Computed values

InAuS2 in P6_3/mmc, free carriers (electrons) by r2SCAN+SOC => Seebeck coefficient at 600 K and a carrier concentration of 1e+18 cm⁻³ -440 uV/K, Seebeck coefficient at 600 K and a carrier concentration of 1e+19 cm⁻³ -258 uV/K, Seebeck coefficient at 600 K and a carrier concentration of 1e+20 cm⁻³ -138 uV/K
AlSiP in R3m, valence-band holes by r2SCAN+SOC => Seebeck coefficient at 600 K and a carrier concentration of 1e+18 cm⁻³ 594 uV/K, Seebeck coefficient at 600 K and a carrier concentration of 1e+19 cm⁻³ 397 uV/K, Seebeck coefficient at 600 K and a carrier concentration of 1e+20 cm⁻³ 207 uV/K, Seebeck coefficient at 600 K and a carrier concentration of 1e+21 cm⁻³ 63 uV/K